Calculated properties

RPBE on r2SCAN+rVV10 geometries gives a wurtzite Al0.67Sc0.33N(0001) film sandwiched between two Mo(110) electrodes under short-circuit boundary conditions (8 cation planes thick, ordered alloy with zigzag chains of the rarer cation, bcc Mo strained to fit the film, single domain, with 1/3 F added for each outermost cation at its top interface, at the top electrode) (remark: the same calculation in r2SCAN+rVV10 missed its lab check; an interface reacted; includes any change in the interface's bonding) a change in the electron barrier on polarization switching (pointing away from the electrode minus toward it) of -0.27 eV. r2SCAN+rVV10 predicts that a shorted capacitor of wurtzite Ga0.67Sc0.33N (0001) between Mo(110) electrodes (8 cation planes thick, ordered alloy with zigzag chains of the rarer cation, bcc Mo strained to fit the film, single domain) (remark: this method missed its lab check; the electrode is strained by up to 5.2%; an interface reacted; includes any change in the interface's bonding) has a change in the electron barrier on polarization switching (pointing away from the electrode minus toward it) of -0.13 eV and an effective screening length of -0.005 Å. PBEsol with a finer k-mesh on r2SCAN+rVV10 geometries predicts that a shorted capacitor of polar (Pca21) Hf0.5Zr0.5O2 (001) between B-ended ZrB2(0001) electrodes (8 cation planes thick, ordered alloy, AlB2-type ZrB2 strained to fit the film, abrupt single-domain model, polarization counted from cubic fluorite) (remark: the same calculation in r2SCAN+rVV10 missed its lab check; includes any change in the interface's bonding) has a change in the electron barrier on polarization switching (pointing away from the electrode minus toward it) of -0.77 eV. r2SCAN+rVV10 predicts that a ferroelectric Pca2_1 HfO2(001) film sandwiched between Ti-terminated TiN(111) electrodes under short-circuit conditions (monodomain film of 8 cation layers, rocksalt TiN electrodes strained to the film lattice, sharp interfaces, P relative to cubic fluorite) (remark: this method missed its lab check; includes any change in the interface's bonding) has a change in the electron barrier on polarization switching (pointing away from the electrode minus toward it) of -0.12 eV. PBEsol with a finer k-mesh on r2SCAN+rVV10 geometries gives a shorted capacitor of tetragonal (P4mm) PbZr0.5Ti0.5O3 (001) between Ni(001) electrodes (17 cation planes thick, ending in (Zr,Ti)O2, ordered alloy, fcc Ni strained to fit the film, abrupt single-domain model) (remark: the same calculation in r2SCAN+rVV10 missed its lab check; carriers spilled into the film in r2SCAN+rVV10, so barriers and fields reflect a pinned band edge, not the interface; includes any change in the interface's bonding) a change in the electron barrier on polarization switching (pointing away from the electrode minus toward it) of 1.39 eV. r2SCAN+rVV10 gives a shorted capacitor of wurtzite Al0.67Sc0.33N (0001) between Ti-ended TiN(111) electrodes (8 cation planes thick, ordered alloy with zigzag chains of the rarer cation, rock-salt TiN strained to fit the film, single domain, with In in place of all the outermost cations at its top interface, at the top electrode) (remark: this method missed its lab check; the electrode is strained by up to 5.6%; an interface reacted; includes any change in the interface's bonding) a change in the electron barrier on polarization switching (pointing away from the electrode minus toward it) of 0.78 eV and an effective screening length of 0.032 Å. LDA on r2SCAN+rVV10 geometries predicts that a shorted capacitor of polar (Pca21) Hf0.5Zr0.5O2 (001) on Ti-ended TiN(111) and under W(110) (8 cation planes thick, ordered alloy, rock-salt TiN and bcc W strained to fit the film, abrupt single-domain model, polarization counted from cubic fluorite, at the top electrode) (remark: the same calculation in r2SCAN+rVV10 missed its lab check; includes any change in the interface's bonding) has a change in the electron barrier on polarization switching (pointing away from the electrode minus toward it) of -0.56 eV. TASK on r2SCAN+rVV10 geometries predicts that ferroelectric orthorhombic (Pca2_1) ZrO2(001) sandwiched between RuAl(110) electrodes under short-circuit conditions (8 cation layers thick, CsCl-type RuAl strained to match the film, abrupt interfaces, single domain, polarization referenced to cubic fluorite) (remark: the same calculation in r2SCAN+rVV10 missed its lab check; includes any change in the interface's bonding) has a change in the electron barrier on polarization switching (pointing away from the electrode minus toward it) of -0.42 eV. RPBE on r2SCAN+rVV10 geometries gives the RhAl/Zn0.67Mg0.33O/RhAl stack in short circuit ((0001)-oriented wurtzite film, Al-terminated (001) electrodes) (film of 8 cation planes, ordered alloy, rarer cation arranged in zigzag chains, RhAl in the CsCl structure strained in-plane to the film, one polarization domain) (remark: the same calculation in r2SCAN+rVV10 missed its lab check; the electrode is strained by up to 5.8%; an interface reacted; a band edge is near the Fermi level in r2SCAN+rVV10, so carriers may spill into the film; includes any change in the interface's bonding) a change in the electron barrier on polarization switching (pointing away from the electrode minus toward it) of -0.52 eV. PBEsol on r2SCAN+rVV10 geometries predicts that the short-circuited W(110)/Pca2_1-Hf0.5Zr0.5O2(001)/W(110) heterostructure (8 cation planes thick, ordered alloy, bcc W strained to fit the film, abrupt single-domain model, polarization counted from cubic fluorite, with 1/2 F added for each outermost cation at its top interface, at the top electrode) (remark: the same calculation in r2SCAN+rVV10 missed its lab check; includes any change in the interface's bonding) has a change in the electron barrier on polarization switching (pointing away from the electrode minus toward it) of -0.74 eV. LDA on r2SCAN+rVV10 geometries predicts that a shorted capacitor of wurtzite Zn0.67Mg0.33O (0001) between Al-ended CoAl(001) electrodes (8 cation planes thick, ordered alloy with zigzag chains of the rarer cation, CsCl-type CoAl strained to fit the film, single domain) (remark: the same calculation in r2SCAN+rVV10 missed its lab check; an interface reacted; sensitive to the k-mesh; carriers spilled into the film in r2SCAN+rVV10, so barriers and fields reflect a pinned band edge, not the interface; includes any change in the interface's bonding) has a change in the electron barrier on polarization switching (pointing away from the electrode minus toward it) of 0.21 eV. LDA on r2SCAN+rVV10 geometries predicts that the HfN/Ga0.67Sc0.33N/HfN stack in short circuit ((0001)-oriented wurtzite film, Hf-terminated (111) electrodes) (8 cation planes across the film, ordered cation sublattice with zigzag chains of the minority species, film's in-plane lattice imposed on NaCl-type HfN, no domain walls) (remark: the same calculation in r2SCAN+rVV10 missed its lab check; an interface reacted; sensitive to the k-mesh; includes any change in the interface's bonding) has a change in the electron barrier on polarization switching (pointing away from the electrode minus toward it) of 0.26 eV. PBEsol on r2SCAN+rVV10 geometries predicts that a shorted capacitor of wurtzite Al0.67Sc0.33N (0001) on Pt(111) and under Ti(0001) (8 cation planes thick, ordered alloy with zigzag chains of the rarer cation, fcc Pt and hcp Ti strained to fit the film, single domain, at the top electrode) (remark: the same calculation in r2SCAN+rVV10 missed its lab check; an electrode reconstructed; an interface reacted; includes any change in the interface's bonding) has a change in the electron barrier on polarization switching (pointing away from the electrode minus toward it) of 0.27 eV. PBEsol with a finer k-mesh on r2SCAN+rVV10 geometries predicts that the short-circuited W(110)/Pca2_1-ZrO2(001)/W(110) heterostructure (8 cation planes thick, bcc W strained to fit the film, abrupt single-domain model, polarization counted from cubic fluorite, with 1/2 O removed and 1/2 F added for each outermost cation at its top interface, at the bottom electrode) (remark: the same calculation in r2SCAN+rVV10 missed its lab check; includes any change in the interface's bonding) has a change in the electron barrier on polarization switching (pointing away from the electrode minus toward it) of -0.34 eV. RPBE on r2SCAN+rVV10 geometries gives a shorted capacitor of wurtzite Al0.86Sc0.14N (0001) between Mo-ended MoN(0001) electrodes (8 cation planes thick, ordered alloy with zigzag chains of the rarer cation, NiAs-type MoN strained to fit the film, abrupt single-domain model) (remark: the same calculation in r2SCAN+rVV10 missed its lab check; includes any change in the interface's bonding) a change in the electron barrier on polarization switching (pointing away from the electrode minus toward it) of -0.58 eV. TASK on r2SCAN+rVV10 geometries predicts that a shorted capacitor of wurtzite AlN (0001) between Ru(0001) electrodes (16 cation planes thick, hcp Ru strained to fit the film, abrupt single-domain model) (remark: the same calculation in r2SCAN+rVV10 missed its lab check; sensitive to the k-mesh; includes any change in the interface's bonding) has a change in the electron barrier on polarization switching (pointing away from the electrode minus toward it) of -0.09 eV. LDA on r2SCAN+rVV10 geometries gives a ferroelectric Pca2_1 HfO2(001) film sandwiched between Ta-terminated TaN(111) electrodes under short-circuit conditions (monodomain film of 8 cation layers, rocksalt TaN electrodes strained to the film lattice, sharp interfaces, P relative to cubic fluorite) (remark: the same calculation in r2SCAN+rVV10 missed its lab check; an electrode reconstructed; includes any change in the interface's bonding) a change in the electron barrier on polarization switching (pointing away from the electrode minus toward it) of -0.79 eV. PBEsol on r2SCAN+rVV10 geometries gives the short-circuited Mo(110)/Pca2_1-Hf0.5Zr0.5O2(001)/Mo(110) heterostructure (8 cation planes thick, ordered alloy, bcc Mo strained to fit the film, abrupt single-domain model, polarization counted from cubic fluorite, with Nb in place of all the outermost cations and 1/2 O added for each outermost cation at its top interface, at the bottom electrode) (remark: the same calculation in r2SCAN+rVV10 missed its lab check; includes any change in the interface's bonding) a change in the electron barrier on polarization switching (pointing away from the electrode minus toward it) of 0.09 eV.